* matlockite-type BaClF(100) slab, top layer half a plane of BaClF, then BaClF, from the bulk band edges: r²SCAN electron affinity (EA) 0.68 eV
* Ag3 Fe1 O8 V2(001) slab in C2/c, top layer half a plane of Ag, then O, from the bulk band edges: HSE06 electron affinity (EA) 3.66 eV
* YBS3O12 in C2/c, Mg on Y's site: r²SCAN with HSE06 band edges (remark: further charges may be stable) ZPL energy for electron capture by the 0 charge state 5.49 eV, E_rel (e⁻ capture at q = 0) 1.52 eV, mean phonon energy of the q → q − 1 electron-capture transition with q = 0 94 meV, classical barrier for nonradiative electron capture in the 0 charge state 2.59 eV, PL peak position for radiative electron capture by the 0 charge state 3.97 eV, free-to-bound emission linewidth at 300 K (electron capture in charge state 0) 0.91 eV
* O1 Sn1(010) slab in Pmn2_1, top layer Sn, then O, from the bulk band edges: r²SCAN+rVV10 ionization potential (IP) 5.10 eV [experiment: O1 Sn1 (P4/nmm): ionisation energy = 4.65 eV (film, p-type, measured in air, photoelectron spectroscopy in air)]
* Cl1 Er1 O3 Se1(001) slab in Pnma, top layer OCl, then Se, from the bulk band edges: HSE06 (remark: 4f levels left out) ionization potential (IP) 8.49 eV
* In1 O1 Sc2 in Cmcm, O interstitial migration, path: the easiest: r²SCAN on a learned potential's paths E_mig 1.20 eV
* Ba1 O3 Sn2(110) slab in C2/c, top layer O, then 2 Sn, O and Ba2O2, from the bulk band edges: HSE06 ionization potential (IP) 4.61 eV
* Rb4ThMo4O16 in C2/c, O vacancy, site 8f at 0.18 0.29 0.08: r²SCAN with HSE06 band edges (remark: further charges may be stable) zero-phonon line energy E_ZPL for capture of a hole by the defect with charge +1 3.11 eV, Franck–Condon shift for hole capture at charge +1 1.84 eV, mean phonon energy of the q → q + 1 hole-capture transition with q = +1 51 meV, classical hole capture barrier (q = +1) 0.22 eV, luminescence peak if a centre of charge +1 captures a hole radiatively 1.27 eV, PL band width W(300 K) for hole capture by the +1 state 0.83 eV
* Be2 S1 Se1 in I-42d, Be vacancy: r²SCAN with HSE06 band edges (remark: further charges may be stable) free-to-bound emission linewidth at 300 K (electron capture in charge state -1) 0.36 eV
* BaBe2Si2O7 in Pmn21, interstitial O: r²SCAN with HSE06 band edges (2+/+) charge transition level above the VBM 0.40 eV, (2+/+) charge transition level below the CBM 7.23 eV, (+/0) charge transition level above the VBM 1.22 eV, (+/0) charge transition level below the CBM 6.42 eV, (0/−) charge transition level above the VBM 3.48 eV, (0/−) charge transition level below the CBM 4.15 eV
* Er1 Mn2 Si2(101) slab in I4/mmm, top layer Mn, then Si and, on the other side, top layer Er, then Mn: r²SCAN mean surface energy γ 2.00 J/m², directionally averaged mean tensile surface stress f -0.6 N/m
* MgSb2O6 in P42/mnm, (110) surface, ending in 3 O over Mg2Sb4O6, from the bulk band edges: r²SCAN electron affinity (EA) 6.25 eV
* double perovskite Sr2CaMoO6, O vacancy, Wyck. 4e, frac. coords [0.36, 0.23, 0.05]: r²SCAN with HSE06 band edges (remark: further charges may be stable) zero-phonon line energy E_ZPL for capture of a hole by the defect with charge +1 2.65 eV, Franck–Condon shift for hole capture at charge +1 0.83 eV, mean phonon energy of the q → q + 1 hole-capture transition with q = +1 78 meV, lower limit on the Huang–Rhys factor for hole capture by a center of charge +1 10.7, classical hole capture barrier (q = +1) 1.00 eV, luminescence peak if a centre of charge +1 captures a hole radiatively 1.82 eV
* BaSrO (Ba content 75.4%) in Fm-3m, randomly mixed alloy: r²SCAN mean nearest-neighbor Ba–O bond distance 2.75 Å, mean nearest-neighbor Sr–O bond distance 2.65 Å
* Ag1 Ga1 S5 Zn3 in P1, Ag vacancy, Wyckoff site 1a, (x, y, z) = (0.5, 0.13, 0.4), atomic chemical potentials minimizing the defect formation energy: r²SCAN with HSE06 band edges (remark: further charges may be stable) formation energy (EF = Eg/2) 0.13 eV
* As2 Ba2 Mg1 in Cmc2_1, As vacancy, Wyckoff position 4a (0, 0.44, 0.8): HSE06 (3+/2+) charge transition level above the VBM 0.02 eV, (3+/2+) charge transition level below the CBM 1.44 eV, (2+/+) charge transition level above the VBM 0.69 eV, (2+/+) charge transition level below the CBM 0.77 eV
* CuSbS3 in R-3, Mg on Cu's site: r²SCAN+rVV10 with HSE06 band edges (+/0) charge transition level above the VBM 0.86 eV, (+/0) charge transition level below the CBM 0.01 eV
* La4 Ni1 Si3(001) slab in Pmm2, top layer La, then Si, Si, La and La: r²SCAN vacuum work function 2.24 eV
* Hf1 O4 Zr1 in Pc, complex of substitutional Ga on the Hf site and substitutional Al on the Hf site, chemically ordered alloy: r²SCAN (remark: the host may rearrange around Al_Hf–Ga_Hf(0)) (0/2−) charge transition level above the VBM 0.85 eV
* Ru3 Si2 Y1(10-10) slab in P6/mmm, top layer half a plane of Si, then 2 Ru: r²SCAN vacuum work function 5.01 eV
* C6H7BrO3 in P2_12_12_1, Br vacancy: r²SCAN+rVV10 with HSE06 band edges (+/0) charge transition level above the VBM 0.80 eV, (+/0) charge transition level below the CBM 4.57 eV, (0/−) charge transition level above the VBM 3.95 eV, (0/−) charge transition level below the CBM 1.41 eV
* Y3GaS6 in Cmc21, Mg on Ga's site, in the growth that favours it most: r²SCAN with HSE06 band edges formation energy in the +1 charge state with the Fermi level at the valence band maximum 1.30 eV, formation energy in the -1 charge state with the Fermi level at the valence band maximum 1.87 eV
* Al4 In1 Sb5 in Imm2, substitutional Sn on the In site: HSE06 (+/0) charge transition level above the VBM 1.26 eV, (+/0) charge transition level below the CBM 0.34 eV, (0/−) charge transition level above the VBM 1.50 eV, (0/−) charge transition level below the CBM 0.10 eV
* barite (BaSO4), (101)-oriented surface, top layer Ba, then 2 O, from the bulk band edges: HSE06 electron affinity (EA) -1.46 eV